crystal; symmetry; case; method; magnetization M [Bohr magnetons per atom]
monoclinic CoPdNi2; C2/m; -1% strain applied along the [100] axis; PBEsol; 0.9
tetragonal Mo4CoPtNi2; P4/mmm; -; WC; 0.1
ramsdellite MnO2; Pnma; -; PBE+U; 0.0
Gd2AuGeSi2; Fmmm; -; PBE+U; 0.0
rhombohedral K6IrCrF12; R-3m; under 2 GPa pressure; PBE; 0.1
La3FeAl2O9; P4/mmm; +2% uniaxial strain along [001]; LDA; 0.2
Th2CoAu3; P-6m2; -; PBEsol; 0.2
orthorhombic Lu3V2Si3; Cmcm; -; PBE; 0.1
rhombohedral Bi2FeAlO6; R3; under biaxial strain of -0.75% in the (0001) plane; PBE; 0.5
cubic KMnF3; -; under biaxial strain of +1% in the (001) plane; BLYP; 0.0
monoclinic KCoGe3O8; C2; -; r2SCAN; 0.0
EuSiSb2; P3m1; -; PBE; 1.9